Simulation summary

[HSE06 hybrid DFT] CrZr₂Hf₂N₅ (Immm, No. 71), nonmagnetic calculation (remark: doubtful: it includes the strain energy of another functional's geometry): energy relative to the ferromagnetic start = 1678 meV per Cr atom